Compound; Space group; Case; Theory; Ionization energy (IE) calculated with a semilocal XC functional [eV]; E_vac − E_CBM (semilocal DFT) [eV]
CsAsO3(0001) surface; R-3, no. 148; -; r²SCAN+rVV10; 3.21; -0.06
LaSeI; R-3m; (0001) surface; r²SCAN+rVV10; 6.17; 3.49
TlSi3As3(010) surface; Pbam, no. 55; -; r²SCAN+rVV10; 4.11; 3.62
molybdenum(VI) dichloride dioxide(100) surface; Cc, no. 9; -; r²SCAN+rVV10; 8.28; 5.90